formula; symmetry; theory; result
K2RuBr2Cl4; Fmmm; r2SCAN+rVV10; enthalpy of formation -1.40 eV atom⁻¹
Ca2La3Ge3; No. 193; DFT (r2SCAN); electron population outside the atomic regions per formula unit 0.04
K2CoO3; No. 63; DFT (r2SCAN); average cobalt spin moment with its induced spin polarisation included 2.9 Bohr magnetons
TiIr3Zn2; Cmmm; DFT (r2SCAN); "optical absorption per unit volume of a small spherical particle in water between 400 and 700 nm 8.8 μm²/μm³; optical absorption per unit volume of a small spherical particle in water between 700 and 1350 nm 4.9 μm²/μm³"
Pd3S2; No. 15; DFT (r2SCAN); "plasma frequency 2.39 eV; v_F,rms 2.85 ×10⁵ m/s; product of electrical resistivity ρ and carrier mean free path λ 26.5 ×10⁻¹⁶ Ω m²; lowest Drude plasma frequency 1.95 eV; maximum Drude plasma frequency 2.86 eV; resistivity scaling figure of merit ρλ for the best axis 19.8 ×10⁻¹⁶ Ω m²"
TiTa; P21/m; DFT (r2SCAN); "⟨q_Bader⟩(Ti) 0.67 e; ⟨q_Bader⟩(Ta) -0.67 e"
RbBeSnCl5; C2/c; r2SCAN+rVV10; DOS-weighted average of E − E_VBM over occupied Cl 3p states -2.84 eV
Ca2Sc2Bi2S; No. 139; r2SCAN+rVV10; "absolute value of the spin moment μ_S at the Sc site (SOC included) 0.25 Bohr magnetons; total spin magnetization with SOC 1.19 μB per formula unit"
AgIrS2; P63/mmc; DFT (r2SCAN); enthalpy of formation -0.39 eV atom⁻¹
Tl4ZrS4; No. 2; r2SCAN+rVV10; "Tl 6s orbital occupancy per atom 1.8; DOS-weighted average of E − E_VBM over occupied Tl 6s states -4.16 eV; Tl 6p orbital occupancy per atom 1.1; Zr 4d orbital occupancy per atom 2.5; S 3p orbital occupancy per atom 4.6; DOS-weighted average of E − E_VBM over occupied S 3p states -2.07 eV"
TiTa2VC4; P2/m; DFT (r2SCAN); largest sphere-integrated spin magnetic moment 0.73 Bohr magnetons
Mn2RuSi; No. 216; DFT (r2SCAN); "⟨q_Bader⟩(Mn) 0.50 e; ⟨q_Bader⟩(Ru) -0.94 e; ⟨q_Bader⟩(Si) -0.07 e"